First-principles data

HSE06 run on an O vacancy with added 2 H near the interface of HfO2 on GaN(0001), 0.8 Å into the amorphous HfO2 from interface 1, the Ga face, (0001), of GaN against HfO2 (remark: one site in one model; the passivant doesn't stay bonded at the defect) finished: net spin moment, q = +1 = 1 Bohr magnetons, peak single-atom spin from Hirshfeld population analysis, on Hf, in the +1 charge state = 0.41 Bohr magnetons
HSE06 run on V_N near the Si₂N₂O/Si(001) interface, site with 3 bonded Si neighbours, 0.2 Å into Si from interface 1 (remark: one site in one model; the defect moves or rebonds away from this site) finished: net spin moment, q = +1 = 0.00 Bohr magnetons, closest Si–Si distance across the vacancy at charge +1 = 3.13 Å